DFT results

* Y6PSe3S2 (space group C2/m), (0 1 0) facet, 17.7 Å film: BEEF-vdW E_vac − E_F 3.0 eV